Computed values

Q: What does SevenNet-l3i5 (machine-learned potential) give for a Pb_Pt center in orthorhombic TiWCoPt (Pmmm) (1 in every 8 substituted)?
A: The substitution energy is 2.89 eV.

Q: What does SevenNet-0 (machine-learned potential) give for a Cu_Pt center in cubic PtSbTe (P2₁3) (1 in every 8 substituted)?
A: The substitution energy is 1.27 eV.